Co3Ru (P-6m2) by r²SCAN (remark: Frozen waves, with the older PAW data and other k-points and smearing, don't reproduce the mode at 144 cm⁻¹, so its frequency and any shift are doubtful) → dω_max/dP 2.1 cm-1/GPa, mode gamma of the highest-energy phonon 2.04, minimum Grüneisen coefficient of vibrational modes with wavenumbers of at least 50 cm-1 2.0